Calculated properties

## lead copper oxide (PbCu<sub>2</sub>O<sub>2</sub>) (I4<sub>1</sub>/amd)
revPBE results
remark: doubtful: it includes the strain energy of another functional's geometry
energy of formation: -0.5 eV/atom

## Mn<sub>2</sub>Ti<sub>4</sub>O<sub>9</sub>F<sub>2</sub> (C2/m)
PBE+U results
energy of formation: -3.2 eV/atom